DFT results

Ir2CuAl in P4/mmm by DFT (PBEsol) -> formation energy per atom -0.3 eV/atom
RbAgTe in P63/mmc, #194 by SevenNet-l3i5 (machine-learned potential) -> formation energy per atom -0.7 eV/atom
MgInZr8Ag2 in I4/mmm, #139 by optB88-vdW (remark: doubtful: it includes the strain energy of another functional's geometry) -> formation energy per atom -0.1 eV/atom
SrN3Cl in P21/m, #11 by RPA@r2SCAN -> formation energy per atom -0.9 eV/atom
Hg2Mg4S3Se3 in P3m1, #156 by DFT (PBEsol) -> formation energy per atom -0.9 eV/atom
La2PtAu in R3m, #160 by HSE06 hybrid DFT -> formation energy per atom -1.0 eV/atom
Li5PS in P4/mmm by r2SCAN+D3(BJ)-ATM -> formation energy per atom -1.1 eV/atom
BeCu2GeTe3Se in P1, #1 by DFT (PBEsol) -> formation energy per atom -0.2 eV/atom
PtNiCu2 in I-4m2, #119 by HSE06 hybrid DFT (remark: doubtful: it includes the strain energy of another functional's geometry) -> formation energy per atom 0.0 eV/atom
BaCdBiBr in R-3m, #166 by HSE06 hybrid DFT -> formation energy per atom -1.3 eV/atom
LiBaInBi2 in I-4m2, #119 by HSE06 hybrid DFT (remark: doubtful: it includes the strain energy of another functional's geometry) -> formation energy per atom -0.7 eV/atom
Sr3Bi2Se6 in R-3m, #166 by r2SCAN+rVV10 -> formation energy per atom -1.5 eV/atom
Ti2Hf5C7 in R3m, #160 by DFT (PBEsol) -> formation energy per atom -0.3 eV/atom
CaAl2Te4 in Cccm, #66 by DFT (PBEsol) -> formation energy per atom -0.8 eV/atom
CuGaAl in I4mm, #107 by DFT (PBEsol) -> formation energy per atom -0.1 eV/atom
CuAu-type CuGaTe2 by HSE06 hybrid DFT -> formation energy per atom -0.4 eV/atom [experimental value: CuGaTe2 (I-42d): formation enthalpy -168.2 kJ/mol]